Simulation summary

When F4NaPu (P-6) is calculated with PET-OMat, harmonic, on a structure that the potential relaxed and DFT didn't, the lowest optical phonon at Γ (negative if imaginary) by a learned potential is -32 cm⁻¹, the highest phonon at Γ without the LO shift by a learned potential is 352 cm⁻¹, the lowest phonon among the waves that double the cell (negative if imaginary) by a learned potential is -37 cm⁻¹, the most imaginary phonon (negative, or 0 if there is none) by a learned potential is -37 cm⁻¹ and the top of the phonon spectrum by a learned potential is 356 cm⁻¹.
We ran r2SCAN+rVV10 on Be3C3Sc2 (P63/mmc) and found that its density is 3.34 g/cm³, its energy above competing phases is -38 meV/atom, its cohesive energy is 5.93 eV/atom and its states at Fermi level is 0.02 per eV per atom.
When Mg4SmTl5 (P4/m) is calculated with r2SCAN, the volume is 25 Å³/atom.
We ran HSE06 on Al15Lu17O48 (R-3) and found that its volume is 11 Å³/atom.